| Compound | System | Functional | Remark | Bond dissociation energy at 0 K [eV] |
|---|---|---|---|---|
| the gas-phase dissociation In(vinyl)3 → In(vinyl)2 + C2H3 | - | B2GP-PLYP-D3(BJ)//ωB97X-D3(BJ) | not checked against measurements | 3.09 |
| the gas-phase dissociation TiF4(CO) → TiF3(CO) + F | - | B2GP-PLYP-D3(BJ)//ωB97X-D3(BJ) | not checked against measurements | 5.57 |
| gas-phase dissociation NHMe → NMe + H | parent molecule: methylaminyl radical | CCSD(T)//ωB97X-D3(BJ) | not checked against measurements | 3.58 |
| gas-phase dissociation Co(OMe)2 → Co(OMe) + OCH3 | - | ωB97M-V//ωB97X-D3(BJ) | not checked against measurements; unsure, as CCSD(T) disagrees; a ground state's spin is unsure; spin-contaminated | 3.78 |
| the gas-phase dissociation GaH(PH3) → GaH + PH3 | - | CCSD(T)//ωB97X-D3(BJ) | not checked against measurements | 0.18 |
| gas-phase dissociation SbH2Et → SbH2 + C2H5 | - | B2GP-PLYP-D3(BJ)//ωB97X-D3(BJ) | not checked against measurements | 2.21 |
| the gas-phase dissociation SiCl2(OH2) → SiCl2 + H2O | - | ωB97M-V//ωB97X-D3(BJ) | not checked against measurements | 0.47 |
| GeI4 → GeI3 + I (gas phase) | - | r2SCAN-D4//ωB97X-D3(BJ) | not checked against measurements | 2.17 |
| gas-phase dissociation BMe2I → BMe2 + I | - | r2SCAN-D4//ωB97X-D3(BJ) | not checked against measurements | 3.59 |
| bond scission in a free CH3OO molecule to form O2 and CH3 | parent molecule: methylperoxyl radical | r2SCAN-D4//ωB97X-D3(BJ) | not checked against measurements | 1.06 |
| the gas-phase dissociation InMe3(PMe3) → InMe3 + PMe3 | - | PBE0-D3(BJ)//ωB97X-D3(BJ) | not checked against measurements | 0.78 |
| bond scission in a free IrF(NH2) molecule to form IrF and NH2 | - | B2GP-PLYP-D3(BJ)//ωB97X-D3(BJ) | not checked against measurements; includes a large, rough spin-orbit shift; a ground state's spin is unsure; spin-contaminated | 3.73 |
| gas-phase dissociation SiH(NMe2)2 → Si(NMe2)2 + H | - | PBE0-D3(BJ)//ωB97X-D3(BJ) | not checked against measurements | 1.93 |
| gas-phase dissociation RhCp(C2H4)(CO) → RhCp(CO) + C2H4 | - | B2GP-PLYP-D3(BJ)//ωB97X-D3(BJ) | not checked against measurements; a ground state's spin is unsure | 2.19 |
| SnCl(NH2) → Sn(NH2) + Cl (gas phase) | - | ωB97M-V//ωB97X-D3(BJ) | not checked against measurements | 4.11 |
| gas-phase dissociation Hf(NMe2)2(OiPr) → Hf(NMe2)(OiPr) + NMe2 | - | PBE0-D3(BJ)//ωB97X-D3(BJ) | not checked against measurements | 3.75 |
| IrF(CO)2 → Ir(CO)2 + F (gas phase) | - | CCSD(T)//ωB97X-D3(BJ) | not checked against measurements | 4.73 |
| gas-phase dissociation Ta(CH2Ph)Cl4 → TaCl4 + CH2Ph | - | ωB97M-V//ωB97X-D3(BJ) | not checked against measurements | 1.98 |
| gas-phase dissociation Zn(SMe)2 → Zn(SMe) + SMe | - | r2SCAN-D4//ωB97X-D3(BJ) | not checked against measurements | 3.20 |
| CF3OCHF2 → CF3OCF2 + H (gas phase) | parent molecule: difluoromethyl trifluoromethyl ether | r2SCAN-D4//ωB97X-D3(BJ) | not checked against measurements | 4.20 |
| gas-phase dissociation GaCl(NMe2) → GaCl + NMe2 | - | B2GP-PLYP-D3(BJ)//ωB97X-D3(BJ) | not checked against measurements | 0.92 |
| gas-phase dissociation InMe(OSiH3) → In(OSiH3) + CH3 | - | r2SCAN-D4//ωB97X-D3(BJ) | not checked against measurements | 0.53 |
| CHF2I → CHF2 + I (gas phase) | - | B2GP-PLYP-D3(BJ)//ωB97X-D3(BJ) | not checked against measurements | 2.13 |
| SiHFCl2 → SiHCl2 + F (gas phase) | - | B2GP-PLYP-D3(BJ)//ωB97X-D3(BJ) | not checked against measurements | 6.58 |